DFT results

According to r2SCAN, Zn2SSe [I-42d] has a ρ of 4.760 g/cm^3, a mean nearest-neighbor separation of 2.368 Å, an a-axis lattice constant of 5.527 Å, a lattice parameter c of 11.04 Å and an average distance from the Zn site to its 4 nearest neighbors of 2.394 Å. According to PBEsol, the Sc-Cu-Al compound Sc2CuAl3 [R-3m] (remark: without LO-TO splitting) has a top zone-centre optical mode of 452 cm-1.